{"compound": "CaZnSiTe4", "space_group": "I-4", "method": "DFT-HSE06", "remark": "doubtful: it includes the strain energy of another functional's geometry", "ΔH_mix relative to Ca2SiTe4 (I-42m) and Zn2SiTe4 (I-42m) [meV per atom]": -7.825}